Computed values

Formula, Space group, Method, Remark, Excess enthalpy over a mechanical mixture of Pmm2 GaIn3As4 and Pmm2 GaIn3Sb4 [meV per atom]
ordered Ga0.25In0.75Sb0.125As0.875, No. 38, PBE, doubtful: it includes the strain energy of another functional's geometry, 4.272
ordered Ga0.25In0.75Sb0.75As0.25, No. 39, PBEsol, -, 9.010
GaIn3Sb2As2, Pmm2, r2SCAN, doubtful: it includes the strain energy of another functional's geometry, 25.24